Within r2SCAN meta-GGA, P replacing S (P_S) (4-fold site) in Ba2Cu3VS6 [C2/c] (substituted fraction x = 1/12) is found to have a substitution energy of 1.4 eV.

Within GAM, Pb2TiSnO6 [P4/mmm] is found to have an energy of formation of -1.6 eV per atom.

A neutral vacant Cu site (Va_Cu) (site 3 of 3) in Ti4Cu3Al [P4mm] (cell size N_atoms = 32) was studied in r2SCAN meta-GGA, where its density of states within about 0.4 eV of the Fermi level equals 0.541 states/eV per atom.

the TiV6Mn2 (100) surface [C2/m] (17.6 Å thick) was studied in DFT-LDA, where its work function equals 4.2 eV.

Within r2SCAN meta-GGA, the (100) surface of In3Al2P5 [C2] (18.1 Å film) is found to have an ionization potential of 4.8 eV.

Within HISS, N replacing C (N_C) in Mo5Ge3C [P63/mcm] (substituted fraction x = 1/4) is found to have a density of states within about 0.4 eV of the Fermi level of 0.448 states/eV per atom.

Sc replacing Y (Sc_Y) (site 2 of 2) in Y6As5S [C2/m] (substituted fraction x = 1/18) was studied in DFT (PBEsol), where its substitution energy equals 0.5 eV.

Within r2SCAN meta-GGA, S replacing O (S_O) (5-fold site) in Ba2YZrO6 [C2/m] (substituted fraction x = 1/18) is found to have a lattice constant a of 10.76 Å, a lattice constant b of 6.042 Å, a lattice constant c of 6.114 Å, a mean distance from the doped site to its 2 nearest neighbours of 2.545 Å and a change in volume per atom of 3.323 %.

Within HISS, Pd replacing Ge (Pd_Ge) in A15 Mo3Ge (substituted fraction x = 1/8) is found to have a density of states within about 0.4 eV of the Fermi level of 0.378 states/eV per atom.

Within DFT (PBEsol), FePdSb4 [P21/c] is found to have an elastic Debye temperature of 245.3 K.

A neutral vacant Ti site (Va_Ti) (8-fold site) in Ti5Rh3 [P63/mcm] (32-site supercell, μ_Ti at the Ti-rich limit) was studied in r2SCAN meta-GGA, where its defect formation energy equals 1.1 eV.

Within HSE06 hybrid DFT, neutral Sn on the Si site (Sn_Si) (next to 2 Ge and 2 Si) in Si2GeSn [I212121] (32-site supercell, all Δμ = 0 relative to the elemental phases) (remark: doubtful: it includes the strain energy of another functional's geometry) is found to have a defect formation energy of 0.2 eV.

The (110) surface of SrCaPdGa [Amm2] (10.7 Å film) was studied in TM (remark: doubtful: it includes the strain energy of another functional's geometry), where its surface energy equals 0.8 J/m².

The (110) surface of NbMo2Pt [Ama2] (10.2 Å film) was studied in DFT-LDA, where its work function equals 4.3 eV.

The (11-20) surface of PdWP2 [P63/mmc] (8.5 Å film) was studied in vdW-DF3-opt2 (remark: doubtful: it includes the strain energy of another functional's geometry), where its surface energy equals 1.9 J/m².

A neutral Se interstitial (Se_i) in Ta2W2Se7Te [Pm] (cell size N_atoms = 24) was studied in r2SCAN+rVV10, where its density of states within about 0.4 eV of the Fermi level equals 0.327 states/eV per atom.

Within r2SCAN meta-GGA, a neutral O vacancy (site 4 of 4) in Sr3NbTi2O9 [Cmmm] (30-atom cell) is found to have a density of states within about 0.4 eV of the Fermi level of 0.272 states/eV per atom.

Within r2SCAN+D3(BJ)-ATM, the Mg4ZnIn5 (001) surface [P-1] (13.5 Å thick) (remark: doubtful) is found to have a density of states within about 0.2 eV of the Fermi level of 0.368 states/eV per atom.

Br replacing Te (Br_Te) in ZnTe [P6422] (substituted fraction x = 1/12) was studied in LAK, where its calculated widest gap near the Fermi level equals 1.301 eV and its calculated gap between filled and empty levels equals 0.000 eV. Experimentally, undoped ZnTe (zinc blende, F-43m) has a band gap of 2.25 eV.

Ni3Al2AgCu9 [Cm] was studied in DFT (PBEsol), where its density of states within about 0.4 eV of the Fermi level equals 0.498 states/eV per atom and its energy of mixing from NiAgCu3 and NiAlCu3 in the R3m structure equals -18.93 meV/atom.

Within MS-B86bl, the MoIr2 (010) surface [Cmcm] (14.3 Å thick) is found to have a work function of 5.4 eV.

Within r2SCAN meta-GGA, Cd6S5Se [Cm] is found to have a mean distance from S to its 4 nearest neighbours of 2.553 Å.

the CoPt2Ni2 (11-20) surface [R3m] (7.9 Å thick) was studied in r2SCAN meta-GGA, where its surface energy equals 2.0 J/m².

Within r2SCAN meta-GGA, neutral Ga on the Al site (Ga_Al) (site 1 of 3) in In4GaAl3N8 [Cm] (cell size N_atoms = 32) is found to have a mean outward shift of the defect site's first shell of neighbours of 0.046 Å and a largest shift of a host atom of 0.057 Å.

Within HSE06 hybrid DFT, CsLiCuAgBr4 [C2] is found to have a calculated band gap of 3.6 eV.

A neutral vacant F site (Va_F) (site 2 of 3) in Rb4KF5 [Immm] (30-site supercell, all Δμ = 0 relative to the elemental phases) was studied in r2SCAN+D3(BJ)-ATM (remark: doubtful: it includes the strain energy of another functional's geometry), where its defect formation energy equals 6.5 eV.

Within r2SCAN meta-GGA, the (111) surface of VPd3 [Pm-3m] (8.9 Å film) is found to have a mean distance to the nearest neighbour of 2.637 Å, a distance between the film's outermost nuclei of 6.729 Å and a shortest distance between two atoms of 2.622 Å.

Within HISS, the Cs2AuMnBr6 (100) surface [I4/mmm] (11.6 Å thick) is found to have a calculated band gap of 1.7 eV.

Within HSE06+D3(BJ), Sn2Se3Te [Pmn21] is found to have an energy of formation of -0.4 eV per atom.

Within HISS, the SrHOI (11-20) surface [P63mc] (4.2 Å thick) is found to have an ionization potential of 7.2 eV.

Within HSE06 hybrid DFT, TbNi2Si2 [I4/mmm] is found to have a calculated band gap of 0.0 eV.

TiPtPdAu [I-4m2] was studied in mBEEF, where its density of states within about 0.2 eV of the Fermi level equals 0.371 states/eV per atom and its mean Fermi velocity equals 5.050 10⁵ m/s.